Task: estimate the PET-OMAD-S+D3(BJ) (machine-learned potential) result for SnHf2SSe5 (P3m1, trigonal) (under uniaxial strain of +1.6% in the [11-20] direction).
Answer: energy relative to the unstrained cell 1.840 meV/atom and uniaxial stress, positive in tension 1.618 GPa

Task: estimate the DFT-r2SCAN result for Nb2O5 (C2/m, monoclinic) (under uniaxial strain of +1.6% in the [100] direction).
Answer: energy relative to the unstrained cell 0.473 meV/atom and uniaxial stress, positive in tension 0.535 GPa

Task: estimate the DFT-PBEsol result for HgCa2F6 (Immm, orthorhombic) (+1.2% (001) biaxial strain).
Answer: energy relative to the unstrained cell 1.523 meV/atom and mean in-plane stress, positive in tension 1.468 GPa

Q: What does DFT-r2SCAN give for 3C-SiC (F-43m) (+1.5% biaxial strain in the (110) plane)?
A: The energy relative to the unstrained cell is 8.311 meV/atom and the mean in-plane stress, positive in tension is 8.382 GPa.

Q: What does DFT-r2SCAN give for VKOBr3Cl (P1, triclinic) (+1.5% (001) biaxial strain)?
A: The energy relative to the unstrained cell is 0.471 meV/atom and the mean in-plane stress, positive in tension is 0.181 GPa.

Q: What does DFT-PBEsol give for Al2Ga2BAs5 (R3m, rhombohedral) (+0.5% (10-10) biaxial strain)?
A: The energy relative to the unstrained cell is 0.520 meV/atom and the mean in-plane stress, positive in tension is 0.791 GPa.

Task: estimate the PBEsol+D3(BJ) result for ZnTe (F-43m, cubic) (under uniaxial strain of +2.4% in the [001] direction).
Answer: energy relative to the unstrained cell 1.905 meV/atom and uniaxial stress, positive in tension 1.029 GPa

Q: What does PET-OMAD-S (machine-learned potential) give for ordered Hg0.4Zn0.6S0.4Te0.6 (R3m, rhombohedral) (+4.5% shear deformation between [1-100] and [11-20])?
A: The energy relative to the unstrained cell is 3.392 meV/atom and the shear stress is 0.893 GPa.

Q: What does HISS give for SbSO (I4/mmm, tetragonal) (under uniaxial strain of -2% in the [110] direction)?
A: The energy relative to the unstrained cell is 4.942 meV/atom and the uniaxial stress, positive in tension is -4.667 GPa.

Task: estimate the SevenNet-0 (machine-learned potential) result for Hf2V3Co (R-3m) (-1% uniaxial strain along [11-20]).
Answer: energy relative to the unstrained cell 0.330 meV/atom and uniaxial stress, positive in tension -0.658 GPa

Task: estimate the DFT-PBEsol result for zinc-blende InSb (F-43m, cubic) (+1.5% (111) biaxial strain).
Answer: energy relative to the unstrained cell 4.027 meV/atom and mean in-plane stress, positive in tension 1.246 GPa

Task: estimate the DFT-PBEsol result for Na2TlNbO4 (I-42m) (-2% biaxial strain in the (001) plane).
Answer: energy relative to the unstrained cell 2.209 meV/atom and mean in-plane stress, positive in tension -0.983 GPa